Relaxed structures from a DFT study of an adlayer of CH3 on Al-terminated NiAl(100)

They can include metastable forms and reference structures, such as a clean host or a free molecule. Learned potentials proposed many of the starting structures, and made any amorphous part.

A slab (Al48C7H21Ni36), relaxed in rev-vdW-DF2 with the first 48 atoms held:
112
Lattice="10.3862 0 0 -3.9947 9.5872 0 0 0 25" pbc="T T F"
Al 1.997 0.4 6
Al 5.992 1.198 6
Al -0.399 1.997 6
Al 3.595 2.796 6
Al 7.59 3.595 6
Al 1.198 4.394 6
Al 5.193 5.193 6
Al -1.198 5.992 6
Al 2.796 6.791 6
Al 6.791 7.59 6
Al 0.399 8.389 6
Al 4.394 9.188 6
Ni 0 0 7.44
Ni 3.995 0.799 7.44
Ni 7.989 1.598 7.44
Ni 1.598 2.397 7.44
Ni 5.593 3.196 7.44
Ni -0.799 3.995 7.44
Ni 3.196 4.794 7.44
Ni 7.19 5.593 7.44
Ni 0.799 6.392 7.44
Ni 4.794 7.19 7.44
Ni -1.598 7.989 7.44
Ni 2.397 8.788 7.44
Al 1.997 0.4 8.881
Al 5.992 1.198 8.881
Al -0.399 1.997 8.881
Al 3.595 2.796 8.881
Al 7.59 3.595 8.881
Al 1.198 4.394 8.881
Al 5.193 5.193 8.881
Al -1.198 5.992 8.881
Al 2.796 6.791 8.881
Al 6.791 7.59 8.881
Al 0.399 8.389 8.881
Al 4.394 9.188 8.881
Ni 0 0 10.321
Ni 3.995 0.799 10.321
Ni 7.989 1.598 10.321
Ni 1.598 2.397 10.321
Ni 5.593 3.196 10.321
Ni -0.799 3.995 10.321
Ni 3.196 4.794 10.321
Ni 7.19 5.593 10.321
Ni 0.799 6.392 10.321
Ni 4.794 7.19 10.321
Ni -1.598 7.989 10.321
Ni 2.397 8.788 10.321
Al 3.568 2.769 11.728
Al 7.594 3.581 11.703
Al 1.219 4.389 11.74
Al 5.22 5.202 11.729
Al 2.779 6.806 11.716
Al 6.809 7.617 11.724
Al 2.001 0.381 11.797
Al 5.98 1.206 11.775
Al -0.423 2 11.759
Al -1.211 6.002 11.758
Al 0.414 8.392 11.771
Al 4.398 9.178 11.771
Ni 3.308 4.822 13.139
Ni 7.976 1.528 13.246
Ni 1.501 2.321 13.239
Ni 5.545 3.217 13.177
Ni -0.773 4.02 13.18
Ni 7.189 5.597 13.181
Ni 0.723 6.394 13.215
Ni 4.806 7.174 13.182
Ni -0.03 0.07 13.274
Ni 4.007 0.743 13.283
Ni -1.5 7.986 13.294
Ni 2.399 8.85 13.257
Al 3.527 2.801 14.439
Al 7.581 3.585 14.375
Al 2.773 6.77 14.408
Al 6.817 7.611 14.417
Al 1.282 4.404 14.476
Al 5.975 1.28 14.743
Al -0.461 2.066 14.749
Al 5.218 5.205 14.723
Al -1.235 5.939 14.742
Al 4.396 9.121 14.744
Al 1.997 0.381 14.768
Al 0.471 8.353 14.766
C 5.976 1.674 16.715
C -0.585 2.379 16.727
C 5.026 5.203 16.72
C -1.505 5.753 16.724
C 0.8 8.041 16.726
C 4.508 8.813 16.726
C 2.106 0.519 16.763
H 6.401 2.671 16.921
H 1.409 7.129 16.867
H 8.777 2.649 17.03
H 0.07 3.212 17.035
H 8.212 4.911 16.962
H 4.284 5.949 17.045
H 5.443 8.285 16.986
H 3.107 0.248 17.121
H 1.91 1.551 17.091
H 4.952 1.68 17.124
H 4.682 4.226 17.093
H -1.972 6.661 17.141
H 3.678 8.188 17.092
H 5.968 5.44 17.241
H 1.345 8.871 17.19
H 8.489 0.158 17.303
H 6.559 0.952 17.301
H -0.294 1.5 17.313
H -0.567 5.582 17.273
H -0.124 7.885 17.297
H -2.612 9.453 17.278

A slab (Al48C8H24Ni36), relaxed in rev-vdW-DF2 with the first 48 atoms held:
116
Lattice="10.3862 0 0 -3.9947 9.5872 0 0 0 25" pbc="T T F"
Al 1.997 0.4 6
Al 5.992 1.198 6
Al -0.399 1.997 6
Al 3.595 2.796 6
Al 7.59 3.595 6
Al 1.198 4.394 6
Al 5.193 5.193 6
Al -1.198 5.992 6
Al 2.796 6.791 6
Al 6.791 7.59 6
Al 0.399 8.389 6
Al 4.394 9.188 6
Ni 0 0 7.44
Ni 3.995 0.799 7.44
Ni 7.989 1.598 7.44
Ni 1.598 2.397 7.44
Ni 5.593 3.196 7.44
Ni -0.799 3.995 7.44
Ni 3.196 4.794 7.44
Ni 7.19 5.593 7.44
Ni 0.799 6.392 7.44
Ni 4.794 7.19 7.44
Ni -1.598 7.989 7.44
Ni 2.397 8.788 7.44
Al 1.997 0.4 8.881
Al 5.992 1.198 8.881
Al -0.399 1.997 8.881
Al 3.595 2.796 8.881
Al 7.59 3.595 8.881
Al 1.198 4.394 8.881
Al 5.193 5.193 8.881
Al -1.198 5.992 8.881
Al 2.796 6.791 8.881
Al 6.791 7.59 8.881
Al 0.399 8.389 8.881
Al 4.394 9.188 8.881
Ni 0 0 10.321
Ni 3.995 0.799 10.321
Ni 7.989 1.598 10.321
Ni 1.598 2.397 10.321
Ni 5.593 3.196 10.321
Ni -0.799 3.995 10.321
Ni 3.196 4.794 10.321
Ni 7.19 5.593 10.321
Ni 0.799 6.392 10.321
Ni 4.794 7.19 10.321
Ni -1.598 7.989 10.321
Ni 2.397 8.788 10.321
Al 3.576 2.767 11.7
Al 7.607 3.586 11.695
Al 5.196 5.197 11.728
Al 2.781 6.803 11.695
Al 6.811 7.619 11.708
Al 1.996 0.398 11.794
Al 5.982 1.206 11.755
Al -0.419 2.007 11.76
Al 1.209 4.388 11.755
Al -1.21 5.998 11.759
Al 0.416 8.374 11.76
Al 4.404 9.179 11.759
Ni 5.578 3.221 13.138
Ni 3.225 4.79 13.138
Ni 4.019 0.715 13.243
Ni 7.973 1.532 13.213
Ni 1.511 2.387 13.243
Ni -0.739 4.029 13.22
Ni 7.166 5.601 13.153
Ni 0.744 6.351 13.214
Ni 4.811 7.171 13.153
Ni 2.405 8.857 13.219
Ni -0.027 0.084 13.258
Ni -1.51 7.996 13.258
Al 3.578 2.769 14.37
Al 7.594 3.593 14.357
Al 2.793 6.793 14.357
Al 6.811 7.62 14.389
Al 2 0.404 14.739
Al 5.981 1.274 14.71
Al -0.475 2.044 14.735
Al 1.272 4.413 14.71
Al 5.192 5.191 14.689
Al -1.261 5.966 14.719
Al 0.472 8.337 14.736
Al 4.394 9.12 14.718
C 2.068 0.509 16.738
C 5.911 1.708 16.674
C -0.793 2.21 16.707
C 1.698 4.517 16.675
C 5.163 5.149 16.694
C -1.626 5.841 16.692
C 0.746 8.109 16.708
C 4.415 8.734 16.691
H 8.523 2.362 16.916
H 6.33 2.706 16.879
H 2.459 5.286 16.879
H 1.295 7.178 16.917
H 4.87 1.732 17.04
H 2.116 3.565 17.043
H 8.335 4.861 16.965
H -2.358 6.607 17.005
H 3.674 7.966 16.964
H 5.403 8.354 17.006
H 3.102 0.467 17.101
H 1.631 1.449 17.097
H -0.254 3.061 17.139
H 4.591 4.293 17.078
H 6.177 5.078 17.115
H 4.711 6.058 17.116
H 1.327 8.933 17.139
H -2.477 9.274 17.225
H 8.198 0.028 17.308
H 6.457 0.995 17.304
H -0.489 1.309 17.254
H 0.828 4.75 17.302
H -0.732 5.985 17.309
H -0.202 8.047 17.254

A slab (Al48C8H24Ni36), relaxed in rev-vdW-DF2 with the first 48 atoms held:
116
Lattice="10.3862 0 0 -3.9947 9.5872 0 0 0 25" pbc="T T F"
Al 1.997 0.4 6
Al 5.992 1.198 6
Al -0.399 1.997 6
Al 3.595 2.796 6
Al 7.59 3.595 6
Al 1.198 4.394 6
Al 5.193 5.193 6
Al -1.198 5.992 6
Al 2.796 6.791 6
Al 6.791 7.59 6
Al 0.399 8.389 6
Al 4.394 9.188 6
Ni 0 0 7.44
Ni 3.995 0.799 7.44
Ni 7.989 1.598 7.44
Ni 1.598 2.397 7.44
Ni 5.593 3.196 7.44
Ni -0.799 3.995 7.44
Ni 3.196 4.794 7.44
Ni 7.19 5.593 7.44
Ni 0.799 6.392 7.44
Ni 4.794 7.19 7.44
Ni -1.598 7.989 7.44
Ni 2.397 8.788 7.44
Al 1.997 0.4 8.881
Al 5.992 1.198 8.881
Al -0.399 1.997 8.881
Al 3.595 2.796 8.881
Al 7.59 3.595 8.881
Al 1.198 4.394 8.881
Al 5.193 5.193 8.881
Al -1.198 5.992 8.881
Al 2.796 6.791 8.881
Al 6.791 7.59 8.881
Al 0.399 8.389 8.881
Al 4.394 9.188 8.881
Ni 0 0 10.321
Ni 3.995 0.799 10.321
Ni 7.989 1.598 10.321
Ni 1.598 2.397 10.321
Ni 5.593 3.196 10.321
Ni -0.799 3.995 10.321
Ni 3.196 4.794 10.321
Ni 7.19 5.593 10.321
Ni 0.799 6.392 10.321
Ni 4.794 7.19 10.321
Ni -1.598 7.989 10.321
Ni 2.397 8.788 10.321
Al 3.576 2.767 11.7
Al 7.607 3.586 11.695
Al 5.196 5.197 11.728
Al 2.782 6.803 11.695
Al 6.811 7.62 11.708
Al 1.996 0.398 11.794
Al 5.982 1.206 11.755
Al -0.419 2.007 11.76
Al 1.209 4.388 11.755
Al -1.21 5.998 11.759
Al 0.416 8.374 11.76
Al 4.404 9.179 11.759
Ni 5.578 3.22 13.138
Ni 3.224 4.79 13.138
Ni 4.019 0.716 13.243
Ni 7.973 1.531 13.213
Ni 1.511 2.387 13.244
Ni -0.739 4.028 13.219
Ni 7.166 5.602 13.153
Ni 0.744 6.351 13.213
Ni 4.811 7.172 13.153
Ni 2.405 8.857 13.219
Ni -0.028 0.084 13.259
Ni -1.51 7.997 13.258
Al 3.578 2.77 14.371
Al 7.593 3.593 14.357
Al 2.793 6.793 14.357
Al 6.811 7.62 14.39
Al 2.001 0.404 14.739
Al 5.981 1.274 14.711
Al -0.475 2.044 14.736
Al 1.272 4.414 14.711
Al 5.192 5.191 14.689
Al -1.26 5.966 14.719
Al 0.471 8.337 14.735
Al 4.393 9.12 14.719
C 2.072 0.509 16.738
C 5.912 1.706 16.675
C -0.793 2.21 16.707
C 1.696 4.517 16.675
C 5.163 5.148 16.694
C -1.626 5.841 16.692
C 0.747 8.108 16.707
C 4.417 8.735 16.692
H 8.521 2.356 16.915
H 6.327 2.705 16.879
H 2.46 5.284 16.879
H 1.291 7.173 16.914
H 4.871 1.725 17.042
H 2.111 3.563 17.043
H 8.34 4.859 16.966
H -2.362 6.603 17.003
H 3.674 7.967 16.965
H 5.404 8.352 17.005
H 3.108 0.471 17.098
H 1.632 1.447 17.1
H -0.26 3.065 17.139
H 4.59 4.291 17.078
H 6.177 5.076 17.115
H 4.711 6.057 17.116
H 1.334 8.927 17.138
H -2.467 9.271 17.227
H 8.202 0.028 17.31
H 6.462 0.994 17.305
H -0.484 1.312 17.256
H 0.827 4.754 17.303
H -0.733 5.991 17.31
H -0.201 8.051 17.256

A slab (Al48C8H24Ni36), relaxed in rev-vdW-DF2 with the first 48 atoms held:
116
Lattice="10.3862 0 0 -3.9947 9.5872 0 0 0 25" pbc="T T F"
Al 1.997 0.4 6
Al 5.992 1.198 6
Al -0.399 1.997 6
Al 3.595 2.796 6
Al 7.59 3.595 6
Al 1.198 4.394 6
Al 5.193 5.193 6
Al -1.198 5.992 6
Al 2.796 6.791 6
Al 6.791 7.59 6
Al 0.399 8.389 6
Al 4.394 9.188 6
Ni 0 0 7.44
Ni 3.995 0.799 7.44
Ni 7.989 1.598 7.44
Ni 1.598 2.397 7.44
Ni 5.593 3.196 7.44
Ni -0.799 3.995 7.44
Ni 3.196 4.794 7.44
Ni 7.19 5.593 7.44
Ni 0.799 6.392 7.44
Ni 4.794 7.19 7.44
Ni -1.598 7.989 7.44
Ni 2.397 8.788 7.44
Al 1.997 0.4 8.881
Al 5.992 1.198 8.881
Al -0.399 1.997 8.881
Al 3.595 2.796 8.881
Al 7.59 3.595 8.881
Al 1.198 4.394 8.881
Al 5.193 5.193 8.881
Al -1.198 5.992 8.881
Al 2.796 6.791 8.881
Al 6.791 7.59 8.881
Al 0.399 8.389 8.881
Al 4.394 9.188 8.881
Ni 0 0 10.321
Ni 3.995 0.799 10.321
Ni 7.989 1.598 10.321
Ni 1.598 2.397 10.321
Ni 5.593 3.196 10.321
Ni -0.799 3.995 10.321
Ni 3.196 4.794 10.321
Ni 7.19 5.593 10.321
Ni 0.799 6.392 10.321
Ni 4.794 7.19 10.321
Ni -1.598 7.989 10.321
Ni 2.397 8.788 10.321
Al 7.574 3.606 11.701
Al 1.214 4.383 11.701
Al 0.383 8.4 11.701
Al 4.41 9.177 11.701
Al 2.02 0.384 11.761
Al 5.988 1.201 11.756
Al -0.395 1.995 11.756
Al 3.572 2.812 11.761
Al 5.216 5.178 11.761
Al -1.202 5.995 11.756
Al 2.801 6.788 11.756
Al 6.768 7.605 11.761
Ni 0.066 0.036 13.226
Ni 4.003 0.874 13.225
Ni 7.989 1.598 13.16
Ni 1.589 2.322 13.225
Ni 5.526 3.159 13.226
Ni -0.799 3.995 13.161
Ni 3.262 4.83 13.226
Ni 7.199 5.667 13.225
Ni 0.799 6.392 13.159
Ni 4.786 7.116 13.225
Ni -1.664 7.953 13.226
Ni 2.397 8.788 13.161
Al 7.573 3.606 14.375
Al 1.216 4.384 14.375
Al 0.383 8.399 14.375
Al 4.411 9.177 14.375
Al 2.054 0.362 14.719
Al 6.021 1.178 14.71
Al -0.429 2.017 14.71
Al 3.539 2.833 14.719
Al 5.25 5.156 14.719
Al -1.169 5.972 14.71
Al 2.767 6.811 14.71
Al 6.735 7.627 14.719
C 2.43 0.114 16.676
C 6.263 1.005 16.699
C -0.672 2.188 16.699
C 3.161 3.084 16.675
C 5.627 4.905 16.675
C -0.925 5.8 16.699
C 2.526 6.984 16.699
C 6.359 7.874 16.676
H 3.42 0.519 16.92
H 7.199 0.47 16.932
H 2.17 2.679 16.918
H 8.778 2.725 16.932
H 5.626 3.835 16.92
H 3.161 4.153 16.921
H 0.011 5.262 16.931
H 6.618 5.309 16.919
H 1.589 7.519 16.932
H 5.369 7.469 16.92
H -1.564 8.632 16.922
H 6.359 8.944 16.923
H 5.452 0.435 17.178
H 9.647 1.215 17.21
H 6.326 1.978 17.211
H 0.139 2.755 17.181
H -1.736 5.233 17.181
H 2.463 6.011 17.211
H -0.857 6.773 17.21
H 3.337 7.554 17.178
H 1.709 0.599 17.349
H 3.881 2.598 17.35
H 4.907 5.39 17.35
H 7.081 7.388 17.348

A slab (Al48C8H24Ni36), relaxed in rev-vdW-DF2 with the first 48 atoms held:
116
Lattice="10.3862 0 0 -3.9947 9.5872 0 0 0 25" pbc="T T F"
Al 1.997 0.4 6
Al 5.992 1.198 6
Al -0.399 1.997 6
Al 3.595 2.796 6
Al 7.59 3.595 6
Al 1.198 4.394 6
Al 5.193 5.193 6
Al -1.198 5.992 6
Al 2.796 6.791 6
Al 6.791 7.59 6
Al 0.399 8.389 6
Al 4.394 9.188 6
Ni 0 0 7.44
Ni 3.995 0.799 7.44
Ni 7.989 1.598 7.44
Ni 1.598 2.397 7.44
Ni 5.593 3.196 7.44
Ni -0.799 3.995 7.44
Ni 3.196 4.794 7.44
Ni 7.19 5.593 7.44
Ni 0.799 6.392 7.44
Ni 4.794 7.19 7.44
Ni -1.598 7.989 7.44
Ni 2.397 8.788 7.44
Al 1.997 0.4 8.881
Al 5.992 1.198 8.881
Al -0.399 1.997 8.881
Al 3.595 2.796 8.881
Al 7.59 3.595 8.881
Al 1.198 4.394 8.881
Al 5.193 5.193 8.881
Al -1.198 5.992 8.881
Al 2.796 6.791 8.881
Al 6.791 7.59 8.881
Al 0.399 8.389 8.881
Al 4.394 9.188 8.881
Ni 0 0 10.321
Ni 3.995 0.799 10.321
Ni 7.989 1.598 10.321
Ni 1.598 2.397 10.321
Ni 5.593 3.196 10.321
Ni -0.799 3.995 10.321
Ni 3.196 4.794 10.321
Ni 7.19 5.593 10.321
Ni 0.799 6.392 10.321
Ni 4.794 7.19 10.321
Ni -1.598 7.989 10.321
Ni 2.397 8.788 10.321
Al -0.415 2.008 11.701
Al 3.611 2.786 11.701
Al 2.78 6.802 11.701
Al 6.807 7.579 11.701
Al 2.002 0.397 11.756
Al 5.969 1.214 11.761
Al 7.613 3.58 11.761
Al 1.194 4.397 11.756
Al 5.197 5.19 11.756
Al -1.221 6.007 11.761
Al 0.423 8.373 11.761
Al 4.39 9.19 11.756
Ni 0 0 13.16
Ni 3.986 0.724 13.225
Ni 7.924 1.561 13.226
Ni 1.598 2.397 13.161
Ni 5.659 3.232 13.226
Ni -0.79 4.069 13.225
Ni 3.196 4.793 13.16
Ni 7.182 5.518 13.225
Ni 0.733 6.355 13.226
Ni 4.794 7.19 13.161
Ni -1.531 8.025 13.226
Ni 2.405 8.863 13.225
Al -0.416 2.008 14.375
Al 3.613 2.786 14.375
Al 2.78 6.801 14.375
Al 6.808 7.579 14.375
Al 1.969 0.42 14.71
Al 5.935 1.235 14.719
Al 7.647 3.558 14.719
Al 1.228 4.374 14.71
Al 5.165 5.213 14.71
Al -1.255 6.028 14.719
Al 0.457 8.352 14.719
Al 4.423 9.167 14.71
C 1.73 0.593 16.698
C 5.559 1.484 16.675
C 8.025 3.308 16.675
C 1.468 4.2 16.698
C 4.925 5.386 16.698
C -1.631 6.279 16.675
C 0.835 8.101 16.675
C 4.665 8.994 16.698
H 0.786 1.113 16.935
H 4.57 1.078 16.921
H 8.027 2.238 16.918
H 5.558 2.554 16.919
H -1.371 3.714 16.919
H 2.413 3.679 16.932
H 3.981 5.906 16.934
H 7.765 5.874 16.921
H 0.836 7.031 16.917
H -1.632 7.349 16.919
H 1.826 8.506 16.919
H 5.61 8.473 16.931
H 8.706 0.378 17.213
H 2.534 1.177 17.174
H 0.665 3.616 17.174
H 4.878 4.413 17.213
H 1.515 5.172 17.213
H 5.729 5.969 17.174
H 3.862 8.41 17.175
H -2.311 9.207 17.213
H 6.282 1.001 17.348
H 7.304 3.791 17.35
H -0.909 5.795 17.349
H 0.115 8.584 17.351

A slab (Al48C9H27Ni36), relaxed in rev-vdW-DF2 with the first 48 atoms held:
120
Lattice="10.3862 0 0 -3.9947 9.5872 0 0 0 25" pbc="T T F"
Al 1.997 0.4 6
Al 5.992 1.198 6
Al -0.399 1.997 6
Al 3.595 2.796 6
Al 7.59 3.595 6
Al 1.198 4.394 6
Al 5.193 5.193 6
Al -1.198 5.992 6
Al 2.796 6.791 6
Al 6.791 7.59 6
Al 0.399 8.389 6
Al 4.394 9.188 6
Ni 0 0 7.44
Ni 3.995 0.799 7.44
Ni 7.989 1.598 7.44
Ni 1.598 2.397 7.44
Ni 5.593 3.196 7.44
Ni -0.799 3.995 7.44
Ni 3.196 4.794 7.44
Ni 7.19 5.593 7.44
Ni 0.799 6.392 7.44
Ni 4.794 7.19 7.44
Ni -1.598 7.989 7.44
Ni 2.397 8.788 7.44
Al 1.997 0.4 8.881
Al 5.992 1.198 8.881
Al -0.399 1.997 8.881
Al 3.595 2.796 8.881
Al 7.59 3.595 8.881
Al 1.198 4.394 8.881
Al 5.193 5.193 8.881
Al -1.198 5.992 8.881
Al 2.796 6.791 8.881
Al 6.791 7.59 8.881
Al 0.399 8.389 8.881
Al 4.394 9.188 8.881
Ni 0 0 10.321
Ni 3.995 0.799 10.321
Ni 7.989 1.598 10.321
Ni 1.598 2.397 10.321
Ni 5.593 3.196 10.321
Ni -0.799 3.995 10.321
Ni 3.196 4.794 10.321
Ni 7.19 5.593 10.321
Ni 0.799 6.392 10.321
Ni 4.794 7.19 10.321
Ni -1.598 7.989 10.321
Ni 2.397 8.788 10.321
Al 7.593 3.575 11.691
Al 5.181 5.175 11.727
Al -1.21 5.989 11.738
Al 2.777 6.786 11.691
Al 6.808 7.615 11.681
Al 4.396 9.177 11.738
Al 2.002 0.406 11.781
Al 5.986 1.214 11.763
Al -0.391 2.021 11.753
Al 3.574 2.764 11.762
Al 1.215 4.394 11.763
Al 0.418 8.406 11.753
Ni 7.158 5.588 13.104
Ni 4.802 7.159 13.104
Ni -0.029 0.069 13.188
Ni 8.024 1.535 13.177
Ni 5.531 3.203 13.193
Ni -0.755 4.03 13.197
Ni 3.227 4.739 13.193
Ni 0.727 6.399 13.177
Ni -1.523 7.989 13.189
Ni 2.413 8.842 13.196
Ni 4.005 0.781 13.265
Ni 1.577 2.399 13.265
Al 7.585 3.586 14.346
Al 2.79 6.782 14.346
Al 6.8 7.604 14.337
Al 1.965 0.35 14.697
Al 6.043 1.245 14.686
Al -0.431 2.045 14.709
Al 3.573 2.763 14.707
Al 1.222 4.459 14.686
Al 5.211 5.22 14.678
Al -1.282 5.976 14.679
Al 0.456 8.378 14.708
Al 4.411 9.105 14.679
C 6.416 1.712 16.604
C 1.511 4.982 16.604
C -1.688 5.718 16.635
C 4.331 8.629 16.634
C -2.352 9.452 16.618
C -0.5 2.195 16.706
C 3.471 2.61 16.697
C 5.372 5.46 16.665
C 0.622 8.372 16.705
H 7.495 1.791 16.772
H 5.972 2.685 16.842
H 8.065 4.825 16.781
H 2.581 4.95 16.839
H 1.167 6.008 16.773
H 3.748 7.703 16.781
H -1.955 8.451 16.823
H -3.429 9.436 16.825
H 5.967 6.351 16.912
H 3.898 1.655 17.023
H 2.425 2.637 17.023
H -1.057 3.087 17.026
H 1.659 8.198 17.025
H 0.515 2.281 17.115
H -2.253 6.553 17.073
H 5.32 8.425 17.069
H 0.313 9.341 17.115
H 9.427 1.321 17.184
H 4.002 3.406 17.23
H 5.869 4.611 17.155
H -0.793 5.568 17.248
H 4.397 5.593 17.155
H -0.009 7.612 17.184
H 3.853 9.399 17.25
H 6.021 0.994 17.336
H 1.003 4.34 17.336
H 2.097 0.543 17.351

A slab (Al48C9H27Ni36), relaxed in rev-vdW-DF2 with the first 48 atoms held:
120
Lattice="10.3862 0 0 -3.9947 9.5872 0 0 0 25" pbc="T T F"
Al 1.997 0.4 6
Al 5.992 1.198 6
Al -0.399 1.997 6
Al 3.595 2.796 6
Al 7.59 3.595 6
Al 1.198 4.394 6
Al 5.193 5.193 6
Al -1.198 5.992 6
Al 2.796 6.791 6
Al 6.791 7.59 6
Al 0.399 8.389 6
Al 4.394 9.188 6
Ni 0 0 7.44
Ni 3.995 0.799 7.44
Ni 7.989 1.598 7.44
Ni 1.598 2.397 7.44
Ni 5.593 3.196 7.44
Ni -0.799 3.995 7.44
Ni 3.196 4.794 7.44
Ni 7.19 5.593 7.44
Ni 0.799 6.392 7.44
Ni 4.794 7.19 7.44
Ni -1.598 7.989 7.44
Ni 2.397 8.788 7.44
Al 1.997 0.4 8.881
Al 5.992 1.198 8.881
Al -0.399 1.997 8.881
Al 3.595 2.796 8.881
Al 7.59 3.595 8.881
Al 1.198 4.394 8.881
Al 5.193 5.193 8.881
Al -1.198 5.992 8.881
Al 2.796 6.791 8.881
Al 6.791 7.59 8.881
Al 0.399 8.389 8.881
Al 4.394 9.188 8.881
Ni 0 0 10.321
Ni 3.995 0.799 10.321
Ni 7.989 1.598 10.321
Ni 1.598 2.397 10.321
Ni 5.593 3.196 10.321
Ni -0.799 3.995 10.321
Ni 3.196 4.794 10.321
Ni 7.19 5.593 10.321
Ni 0.799 6.392 10.321
Ni 4.794 7.19 10.321
Ni -1.598 7.989 10.321
Ni 2.397 8.788 10.321
Al 2.014 0.406 11.692
Al 6.003 1.201 11.737
Al -0.388 2.015 11.732
Al 7.59 3.613 11.692
Al 6.789 7.601 11.737
Al 4.377 9.162 11.681
Al 3.577 2.798 11.763
Al 1.221 4.428 11.762
Al 5.187 5.167 11.751
Al -1.19 5.976 11.763
Al 2.792 6.785 11.778
Al 0.377 8.373 11.751
Ni 10.373 0.029 13.113
Ni 8.021 1.596 13.113
Ni 4.061 0.794 13.173
Ni 1.566 2.458 13.199
Ni 5.553 3.155 13.194
Ni -0.73 3.989 13.2
Ni 7.161 5.652 13.172
Ni 4.825 7.118 13.183
Ni -1.621 7.937 13.195
Ni 2.318 8.79 13.183
Ni 3.222 4.793 13.264
Ni 0.788 6.415 13.264
Al 2.001 0.41 14.346
Al 7.598 3.603 14.345
Al 4.379 9.164 14.34
Al 6.069 1.209 14.682
Al -0.417 1.971 14.689
Al 3.573 2.734 14.684
Al 1.231 4.442 14.713
Al 5.231 5.142 14.701
Al -1.248 5.948 14.685
Al 2.834 6.849 14.684
Al 6.77 7.665 14.682
Al 0.338 8.404 14.701
C 6.449 1.408 16.647
C 3.258 2.23 16.601
C -1.591 5.465 16.602
C 3.179 7.365 16.598
C 6.802 8.091 16.647
C -0.565 1.752 16.681
C 1.389 4.675 16.696
C 5.375 4.925 16.689
H 3.774 8.296 16.657
C 0.086 8.452 16.691
H 3.573 1.197 16.778
H 7.188 2.207 16.819
H 2.187 2.294 16.825
H -1.111 4.507 16.831
H 7.721 5.348 16.776
H -3.124 9.077 16.821
H 9.227 0.864 16.942
H 6.01 4.069 16.962
H 2.442 4.67 16.997
H 0.967 5.64 16.998
H -0.946 8.714 16.965
H 6.875 0.497 17.092
H 4.388 4.727 17.126
H 3.754 6.612 17.145
H 0.28 7.464 17.125
H 5.795 8.142 17.086
H 0.413 1.626 17.168
H 5.558 1.67 17.227
H -1.056 2.608 17.166
H 5.776 5.817 17.186
H -3.008 7.365 17.23
H 2.263 7.563 17.162
H 0.759 9.163 17.186
H 3.775 2.856 17.341
H 0.877 3.898 17.278
H -1.222 6.19 17.34

A slab (Al48C9H27Ni36), relaxed in rev-vdW-DF2 with the first 48 atoms held:
120
Lattice="10.3862 0 0 -3.9947 9.5872 0 0 0 25" pbc="T T F"
Al 1.997 0.4 6
Al 5.992 1.198 6
Al -0.399 1.997 6
Al 3.595 2.796 6
Al 7.59 3.595 6
Al 1.198 4.394 6
Al 5.193 5.193 6
Al -1.198 5.992 6
Al 2.796 6.791 6
Al 6.791 7.59 6
Al 0.399 8.389 6
Al 4.394 9.188 6
Ni 0 0 7.44
Ni 3.995 0.799 7.44
Ni 7.989 1.598 7.44
Ni 1.598 2.397 7.44
Ni 5.593 3.196 7.44
Ni -0.799 3.995 7.44
Ni 3.196 4.794 7.44
Ni 7.19 5.593 7.44
Ni 0.799 6.392 7.44
Ni 4.794 7.19 7.44
Ni -1.598 7.989 7.44
Ni 2.397 8.788 7.44
Al 1.997 0.4 8.881
Al 5.992 1.198 8.881
Al -0.399 1.997 8.881
Al 3.595 2.796 8.881
Al 7.59 3.595 8.881
Al 1.198 4.394 8.881
Al 5.193 5.193 8.881
Al -1.198 5.992 8.881
Al 2.796 6.791 8.881
Al 6.791 7.59 8.881
Al 0.399 8.389 8.881
Al 4.394 9.188 8.881
Ni 0 0 10.321
Ni 3.995 0.799 10.321
Ni 7.989 1.598 10.321
Ni 1.598 2.397 10.321
Ni 5.593 3.196 10.321
Ni -0.799 3.995 10.321
Ni 3.196 4.794 10.321
Ni 7.19 5.593 10.321
Ni 0.799 6.392 10.321
Ni 4.794 7.19 10.321
Ni -1.598 7.989 10.321
Ni 2.397 8.788 10.321
Al 2.022 0.402 11.692
Al -0.382 1.992 11.72
Al 7.591 3.62 11.708
Al 5.165 5.169 11.744
Al -1.199 5.965 11.745
Al 6.778 7.608 11.725
Al 4.369 9.178 11.688
Al 6.011 1.208 11.756
Al 3.602 2.795 11.776
Al 1.234 4.422 11.75
Al 2.783 6.788 11.78
Al 0.374 8.372 11.758
Ni -0.006 0.019 13.111
Ni -0.704 3.942 13.134
Ni 7.104 5.657 13.127
Ni 4.079 0.792 13.202
Ni 8.032 1.652 13.161
Ni 1.596 2.445 13.19
Ni 5.596 3.186 13.242
Ni 4.801 7.141 13.182
Ni -1.639 7.912 13.188
Ni 2.304 8.784 13.198
Ni 3.212 4.795 13.272
Ni 0.775 6.393 13.262
Al 2.011 0.399 14.342
Al 4.377 9.184 14.338
Al 7.652 3.683 14.415
Al -1.278 5.886 14.566
Al 6.079 1.216 14.708
Al -0.383 1.957 14.675
Al 3.585 2.738 14.7
Al 1.221 4.422 14.697
Al 5.203 5.172 14.701
Al 2.814 6.851 14.697
Al 6.767 7.665 14.669
Al 0.304 8.358 14.721
C -1.901 4.967 16.322
H 7.912 4.001 16.406
C 3.37 2.266 16.638
C 3.116 7.378 16.613
C 6.901 8.105 16.633
C 6.38 1.289 16.692
C -0.519 1.714 16.666
C 1.29 4.609 16.693
C 5.277 5.061 16.703
C -0.046 8.227 16.699
H 3.776 1.266 16.823
H 2.837 8.429 16.758
H -3.027 9.099 16.757
H 9.386 0.755 16.906
H 2.306 2.246 16.904
H -1.012 4.741 16.92
H 7.835 5.651 16.876
H 4.178 7.282 16.866
H 7.395 0.97 16.962
H 5.789 4.15 17.04
H 2.335 4.612 17.026
H 0.851 5.565 17.008
H -0.415 7.22 16.954
H -0.827 8.926 17.03
H 6.261 2.317 17.066
H 4.26 5.028 17.112
H 5.92 8.165 17.13
H 0.466 1.688 17.157
H 9.279 2.497 17.165
H 0.783 3.801 17.234
H 5.781 5.915 17.171
H -2.862 7.418 17.22
H 5.68 0.671 17.267
H 3.866 2.949 17.34
H 0.839 8.401 17.322
H 2.555 6.79 17.352
